[PBEsol on HSE06 geometries] 4H-silicon carbide, complex formed by interstitial hydrogen and a chlorine-on-carbon substitution, 4H polytype, charge +1, spin 1/2, on the quasi-cubic site of C, about C1 symmetry, nucleus: Si with 4 C at 1.88 to 1.89 Å, 4.88 Å from the atom with the most spin: atomic spin population (Voronoi partitioning) = 0.009 electrons
[ωB97M-V//ωB97X-D3(BJ)] gas-phase dissociative ionization e⁻ + GeMe3(NHMe) → GeMe2(NHMe)⁺ + CH3 + 2 e⁻ (remark: not checked against measurements): thermodynamic threshold energy at 0 K = 9.07 eV
[rev-vdW-DF2] SiH2(NEt2)2 adsorbed on bare TiN(100), coverage 0.56 per nm², intact (remark: the same calculation in r2SCAN+rVV10 missed its lab check): adsorption energy E_ads (negative = exothermic) = -2.24 eV
[r2SCAN+rVV10] clean Ir(111) surface, C atom (in C14H17Ru; bonded to 3 C, and to Ir of the surface) of reacted Ru(EtCp)2 (split into C14H17Ru (on Ir) and H (on Ir)), coverage 0.98 per nm² (remark: other products may be lower): minimum bond distance r_min(C–C) = 1.44 angstrom, maximum bond distance r_max(C–C) = 1.52 angstrom, C–Ir bond length to the surface = 2.21 angstrom, vertical distance above the highest heavy atom of the adsorbate-free surface = 2.2 angstrom
[r2SCAN+rVV10] β-Ga₂O₃(100) slab in vacuum (4 cation layers, bulk space group C2/m), indexed on a 12.2 × 3.0 × 5.8 Å cell, bare (remark: this method missed its lab check): (d_1,2 − d_bulk)/d_bulk for cation planes numbered from the surface (mean over both sides of the slab) = -0.1 %, (d_2,3 − d_bulk)/d_bulk for cation planes numbered from the surface (mean over both sides of the slab) = -1.6 %
[transition-state theory on r2SCAN+rVV10] α-cristobalite SiO2(101) with 4.9 single silanols per nm², etch step (*O)3Si(OH) + H2O(g) → (*O)2Si(OH)2 + *OH (H2O breaking the Si-O back bond, with a neighbouring group of the surface as the proton's relay), 1.63 nm² cell (remark: this method missed its lab check on barriers; a higher saddle may lie on the way; a lower path may exist): log₁₀ of the barrier-crossing rate (s⁻¹ per free site) from the gas phase at 250 °C and 1 Torr = -14.0, log₁₀ of the barrier-crossing rate (s⁻¹ per free site) from the gas phase at 600 °C and 1 Torr = -7.9, log10 of the elementary-step rate constant in s⁻¹ from the adsorbed state at T = 25 °C = -26.0, log10 of the elementary-step rate constant in s⁻¹ from the adsorbed state at T = 250 °C = -9.8, log10 of the elementary-step rate constant in s⁻¹ from the adsorbed state at T = 600 °C = -1.2
[DFT (r2SCAN)] hexagonal lanthanum oxide in P3̄m1, complex formed by interstitial hydrogen and an aluminum-on-lanthanum substitution, in its lowest form at each charge (remark: not checked against measurements): lowest eigenvalue of the elastic dipole tensor in charge state -1, with the Fermi level at the VBM (positive for lattice expansion) = -7.0 eV, elastic dipole tensor, middle principal component, q = -1, EF at VBM, positive if the defect expands the lattice = -4.9 eV, largest principal value of the elastic dipole tensor in charge state -1 with the Fermi level at the VBM (positive for lattice expansion) = 0.9 eV
[r2SCAN ΔSCF] ordered Hf₀.₅Zr₀.₅O₂ in Pc, aluminum-on-hafnium substitution, polar orthorhombic phase, Hf and Zr in alternate (001) planes, charge -1, atom: O with 1 Al at 2.04 Å, 2 Zr at 2.10 to 2.26 Å and 1 Hf at 2.33 Å, 2.0 Å from the defect (remark: such values missed their lab check): O 1s binding energy shift with respect to the corresponding site in the pristine bulk = -0.49 eV, ΔEB(O 1s) relative to the perfect-crystal O site average = -0.26 eV, initial-state component of the oxygen 1s XPS chemical shift, referenced to the same crystallographic site in the defect-free host = -0.47 eV, final-state term of the O 1s CLS (referenced to the equivalent site in the defect-free bulk) = -0.02 eV
[hybrid DFT (HSE06)] oxygen vacancy (V_O) close to the interface between amorphous HfO₂ and amorphous InGaZnO₄, 2.7 Å into the amorphous InGaZnO4 from interface 1, at a site bonded to 1 Ga + 1 In + 1 Zn, Fermi level at the VBM of amorphous InGaZnO4, against O2 molecules (remark: one site in one model; a lower structure may be missing; not checked against measurements): defect formation energy in charge state +2 = -2.45 eV
[DD-r2SCAN] zinc-blende GaAs in F-43m, Ti on Ga's site, in its lowest form at each charge: transition level ε(+1/0) measured from the VBM = 0.42 eV, d(ET − EV)/dp, +1/0 level = 3 meV/GPa, d[EC − ε(+1/0)]/dP = 111 meV/GPa [expt.: GaAs (F-43m): defect level above the valence band = 0.6 eV (for Ti, donor, Ti3+/Ti4+, Ga site, capacitance spectroscopy)]
[transition-state theory on r2SCAN+rVV10] clean W(110) surface, reaction MoF6 → MoF5* + F* at a full inhibitor layer of aniline (bound by aniline → C6H6N* + ½ H2; 2.0 per nm²), 1.48 nm² cell, gas at 10 Pa (remark: not checked against measurements; an unconfirmed saddle; other bonds change too; with estimated vibrations): log10 of the net rate per site in s⁻¹ at 250 °C, ignoring competing reactions = 4.2, log10 of the net rate per site in s⁻¹ at 400 °C, ignoring competing reactions = 4.1, log10 of the net rate per site in s⁻¹ at 550 °C, ignoring competing reactions = 3.8
[DFT (r2SCAN)] rock-salt AlN co-doped with 4.17 at.% Ca and 4.17 at.% Hf (cation basis), stress-free, one quasi-random Al44Ca2Hf2N48 cell (remark: not checked against measurements): unit-cell edge length a = 4.110 angstrom
[HSE06 on r2SCAN geometries] amorphous mixed oxide of indium, gallium and zinc in the atomic proportions 4:2:3, O atom (bonded to 1 In, 2 Ga and 1 Zn at 1.96 to 2.40 Å), defect-free, quenched sample 5 (remark: such values missed their lab check; a learned potential made the glass): C_Q(¹⁷O) = -2.24 MHz
[r2SCAN+rVV10] a shorted capacitor of wurtzite Al0.67Sc0.33N (0001) between Pt(111) electrodes, 16 cation planes thick, ordered alloy with zigzag chains of the rarer cation, fcc Pt strained to fit the film, abrupt single-domain model, at the interface that the polarization points toward (remark: not checked against measurements): distance along the interface normal from the film's last cations to the 1st electrode layer = 2.41 angstrom, vertical buckling in the electrode's terminating layer at the interface = 0.07 angstrom, net charge of the nearer electrode half by Bader partitioning, normalised to interface area = -5.27 e/nm², average net Bader charge of the outermost N in the film = -2.18 e, maximum height of the film's N atoms above its outermost cation plane = -0.46 angstrom
[optB88-vdW//r2SCAN+rVV10] clean Cu(111) surface, (cyclopentadienyl)tris(dimethylamido)hafnium adsorbed on a full inhibitor layer of 3-hexyne (bound by hexyne → C6H9* + ½ H2; 2.7 per nm²), less one molecule per cell,, 1.48 nm² cell (remark: not checked against measurements): non-dissociative adsorption energy (negative if bound) = -1.18 eV
[PBE0-D3(BJ)//ωB97X-D3(BJ)] the gas-phase dissociative electron attachment e⁻ + ScCl3(OMe2) → ScCl2(OMe2) + Cl⁻ (remark: not checked against measurements): thermodynamic threshold energy at 0 K = 1.63 eV
[B3LYP-D4/C-PCM] second transition state in the aqueous cleavage of the Ga-O bond of Ga(OH)2(H2O)-OZn(OH)(H2O)2 (a cluster model of an oxide of In, Ga, Zn or Sn, such as IGZO or ITO) by HF2⁻, 3 further explicit waters, etchant at 1 mol/L, a path on which the metal first binds the new group; at this point: Ga-O breaks: distance between the central Ga and the leaving O = 2.681 angstrom, unsigned wavenumber of the imaginary mode = 88 cm-1
[RPBE//rev-vdW-DF2] dissociation of adsorbed CH₃NH₂ into adsorbed CH₃NH and H on Ru(0001) (remark: not checked against measurements): reaction energy for separately adsorbed reactants and products = 0.02 eV
[HSE06 on r2SCAN geometries] amorphous In-Zn oxide (In:Zn = 1:3), O vacancy (charge +1; the missing O was bonded to 2 In and 2 Zn; nearest metals Zn at 1.8 Å, Zn at 2.3 Å, In at 2.4 Å, In at 2.6 Å and Zn at 2.8 Å) (remark: not checked against measurements; a learned potential made the glass; it may ionize in a larger cell; this form is never the stable one in HSE06): standard deviation of the full EPR spectrum due to In, Ga and H hyperfine splittings = 36.4 mT, standard deviation of the complete electron paramagnetic resonance line shape from hyperfine coupling to all indium, gallium and hydrogen nuclei but the single largest contributor = 31.1 mT, spin-density participation ratio normalised to a cell of about 150 atoms = 0.080
[PBEsol ΔSCF on r2SCAN+rVV10 geometries] bare Mo(110), B atom (bonded to 3 F, and to 3 Mo of the surface) of intact adsorbed BF3, coverage 0.89 per nm² (remark: its lab check passed, but had no case like this): B 1s core-level binding energy relative to EF (calibrated against one experimental peak) = 192.81 eV
[PBEsol on r2SCAN geometries] molybdenum monocarbide in P6̄m2, vacancy-mediated migration of aluminum, on C's site, paired with a vacancy of C (remark: not checked against measurements): binding energy of the solute–vacancy pair (positive values mean binding) = 0.31 eV
[transition-state theory on HSE06-D3(BJ)//r2SCAN+rVV10] OH-covered Cu₂O(100) (5.6 bridging OH per nm²), a model for native Cu oxide, (benzene)(1,3-cyclohexadiene)ruthenium adsorbed, 1.43 nm² cell, gas at 10 Pa (remark: not checked against measurements): log10 of the equilibrium fractional coverage by the intact molecule at 250 °C, ignoring reactions = -4.1
[harmonic transition-state theory on rev-vdW-DF2] *Al(CH₃)ClF → *Al(CH₃)Cl + *F on Al₃Ti(110) (Al-terminated) (remark: this method missed its lab check on barriers): log10 of the rate constant of the forward reaction in s⁻¹ at 200 °C = 7.1, log10 of the rate constant of the forward reaction in s⁻¹ at 300 °C = 8.1, log10 of the rate constant of the forward reaction in s⁻¹ at 400 °C = 8.8, common logarithm of the rate constant of the back reaction in s⁻¹ per site, at 300 °C and unit coverages = 11.4, base-10 logarithm of the reactive sticking coefficient at 300 °C = 0.0
[DFT (r2SCAN)] amorphous In-Ga-Zn oxide (In:Ga:Zn = 2:1:3), Ga atom (bonded to 4 O; 3.72 Å from the defect) at an O vacancy holding one H (charge +1; as H on metal; the missing O was bonded to 2 In, 1 Ga and 1 Zn; nearest metals In at 2.1 Å, In at 2.3 Å, Ga at 2.3 Å, Zn at 3.0 Å and Zn at 3.4 Å) (remark: not checked against measurements; a learned potential made the glass; without the cell's charged background, about 0.2 eV higher per unit of positive charge; with the core hole its sign may differ): initial-state Ga 1s core-level binding energy shift relative to the Ga average in the defect-free film = -0.13 eV, defect-induced initial-state shift in the Ga 1s binding energy of the same atom = 0.05 eV